We ran N12 on the (10-10) Nb3CN2 surface (P-62m) (4.4 Å thick) (remark: doubtful: it includes the strain energy of another functional's geometry) and found that its surface energy per unit area is 2.9 J m-2.
When the (11-20) ZrMo2SiC4 surface (P3m1) (3.4 Å thick) is calculated with PET-OMat-S (machine-learned potential), the surface energy per unit area is 1.7 J m-2.
We ran r2SCAN+SOC on the (10-10) CaY2Cu6 surface (P6/mmm) (18.8 Å thick) (remark: doubtful: it includes the strain energy of another functional's geometry) and found that its surface energy per unit area is 1.4 J m-2.
When the (10-10) Y3AgAl3Ge2 surface (P-62m) (6.0 Å thick) is calculated with PET-OMat-S (machine-learned potential), the surface energy per unit area is 1.1 J m-2.